Calculated properties

DFT-PBEsol predicts that ordered Ga0.5Al0.5P (space group No. 156) (-2% uniaxial strain along [0001]) has an a of 3.863 Å, a unit cell dimension c of 6.206 Å, a calculated density of 3.285 g/cm3, an average nearest-neighbor distance ⟨dNN⟩ of 2.347 Å, a d_min(Ga–first shell) of 2.342 Å and a maximum first-shell bond length around gallium of 2.357 Å.

mBJ predicts that AlSb (space group F-43m) (-3% biaxial strain in the (110) plane) has a calculated minimum vertical band gap of 2.178 eV. Measurements on unstrained AlSb (zincblende, F-43m) find a smallest direct gap of 2.22 eV (298 K, electroreflectance).

LDA (VWN) predicts that white tin (Sn) has an electronic density of states near the Fermi level (within about 0.2 eV) of 0.472 states/eV per atom and a ⟨vF⟩ of 12.82 10⁵ m/s.

DFT-r2SCAN predicts that ordered Si0.5Ge0.25Sn0.25 (space group No. 42) has a mean atomic volume of 25 Å³/atom.

DFT-PBE gives ZnTe (space group F-43m) (-1.5% biaxial strain in the (001) plane) a strain energy Es of 2.747 meV atom⁻¹ and a mean in-plane stress (negative in compression) of -0.949 GPa.

DFT-r2SCAN gives AlB2-type VB2 (space group No. 191) (at 5 GPa) an electronic density of states near the Fermi level (within about 0.2 eV) of 0.369 states/eV per atom and a ⟨vF⟩ of 5.248 10⁵ m/s.

PET-OMAD-S+D3(BJ) (machine-learned potential) predicts that ordered BeTe0.25Se0.75 (space group No. 215) has an average κL at 300 K of 62.77 W/mK and an average κL at 300 K (isotopically pure) of 95.51 W/mK.

HSE06@PBE predicts that antifluorite Li2Se (space group Fm-3m) has a calculated bandgap of 3.8 eV.